Compound & System & Functional & Remark & Activation barrier [eV] & Reverse barrier (from the adsorbed products) [eV] & Overall barrier (largest rise from any state to a later one, desorption included) [eV] \\
\hline
(111) surface of platinum carrying 3.7 O per nm² on the terrace & etch step *PtO + *O → PtO2(g) (the Pt is an adatom, and takes O from the terrace), 1.07 nm² surface cell & RPBE//r2SCAN+rVV10 & not checked against measurements; its electronic state is in doubt; the path was followed in a higher electronic state & 0.52 & 1.09 & 0.65 \\